{"compound": "ordered Ga0.25Al0.75As0.5Sb0.5", "space_group": "P3m1", "method": "DFT-LDA", "volume [Å³ per atom]": 25}
{"compound": "SnGe4C", "space_group": "P3m1", "method": "HSE06 hybrid DFT", "density of states within about 0.2 eV of the Fermi level [states/eV per atom]": 0.146}
{"compound": "Ge4SnSi2C", "space_group": "Pm", "method": "DFT (PBEsol)", "volume [Å³ per atom]": 20}
{"compound": "V2Pd", "space_group": "P4/nmm", "method": "DFT (PBEsol)", "bulk modulus [GPa]": 201}
{"compound": "Sr2PtSe", "space_group": "R-3m", "method": "r2SCAN meta-GGA", "remark": "doubtful: two programs disagree under PBEsol", "density [g/cm³]": 6.225, "mean distance to the nearest neighbour [Å]": 3.100, "lattice constant c [Å]": 21.66}
{"compound": "Zn3MoO6", "space_group": "R3", "system": "-1% biaxial strain in the (0001) plane", "method": "RS-DDH", "theoretical smallest direct gap [eV]": 3.391}
{"compound": "MgHgTe2", "space_group": "P3m1", "method": "DFT (PBEsol)", "elastic constant C33 [GPa]": 62.19, "elastic constant C44 [GPa]": 9.75, "Poisson's ratio (Hill average)": 0.359, "longitudinal speed of sound in a polycrystal [km/s]": 3.049, "transverse speed of sound in a polycrystal [km/s]": 1.431, "elastic Debye temperature [K]": 148.1}
{"compound": "RbCaH2F", "space_group": "P4/mmm", "system": "-0.8% uniaxial strain along [100]", "method": "N12", "energy relative to the unstrained cell [meV/atom]": 0.326, "uniaxial stress, positive in tension [GPa]": -0.424}
{"compound": "GaSeI", "space_group": "C2/m", "method": "r²SCAN+D3(BJ)", "lattice constant a [Å]": 15.07, "lattice constant b [Å]": 3.918, "lattice constant c [Å]": 7.072, "density [g/cm³]": 4.784, "mean distance to the nearest neighbour [Å]": 2.477, "mean distance from Ga to its 4 nearest neighbours [Å]": 2.477, "observed": "GaSeI (phase not stated): density = 4.23 g/cm³"}
{"compound": "BaSr2BPO3", "space_group": "P63mc", "method": "DFT (PBEsol)", "energy of formation [eV per atom]": -2.4}
{"compound": "In2LuAlSe5S", "space_group": "P1", "method": "r2SCAN meta-GGA", "volume [Å³ per atom]": 24}
{"compound": "Rb2H2Te", "space_group": "C2/c", "system": "+0.8% biaxial strain in the (100) plane", "method": "r2SCAN meta-GGA", "volume [Å³ per atom]": 31}